Crystal & Theory & Remark & Formation energy E_f [eV per atom] \\
\hline
amorphous Sb23As9Se68 & r²SCAN+D3 & a learned potential made the glass; the network and its density may be an artifact of the potential & -0.097 \\